DFT results

dissociative electron capture by gaseous BH₂I to give BHI⁻ and atomic hydrogen | r²SCAN-D4//ωB97X-D3(BJ) (remark: not checked against measurements) | thermochemical threshold energy at 0 K: 3.27 eV
Ga₂O₃(010) (β phase, hydroxylated, terminal OH 5.8/nm², bridging OH 5.8/nm²), band of the bend of OH bonded to two Ga (mixed with the bend of OH bonded to Ga; the 4th highest in wavenumber of 6 such; 2 modes per cell), computational cell 1.4 nm² in area | GGA-PBEsol (remark: not checked against measurements; rough, from few k-points) | infrared intensity (per cell, summed over both in-plane directions): 120 km/mol